DFT results

As measured, LaRe2Si2 (Imma) has a density of 10.42 g/cm³ (single crystal, X-ray density, X-ray diffraction). DFT-r2SCAN predicts that lanthanum rhenium silicide (LaRe2Si2) in Imma has a theoretical density of 10.17 g/cm3, an energy relative to the most stable decomposition products of -35 meV/atom, a cohesive energy Ec of 6.26 eV/atom and a DOS at EF of 0.31 per eV per atom. DFT-r2SCAN gives intermetallic Ba2Ga3Al in Cm a theoretical density of 5.43 g/cm3, an energy relative to the most stable decomposition products of 39 meV/atom, a cohesive energy Ec of 3.18 eV/atom and a DOS at EF of 0.13 per eV per atom. DFT-r2SCAN predicts that lanthanum silver niobium oxide (LaAgNb4O12) in P1 has a theoretical density of 5.53 g/cm3, an energy relative to the most stable decomposition products of 23 meV/atom and a cohesive energy Ec of 6.53 eV/atom. r2SCAN+rVV10 gives HfOCl2 in P21/m a theoretical density of 5.85 g/cm3 and a cohesive energy Ec of 5.79 eV/atom.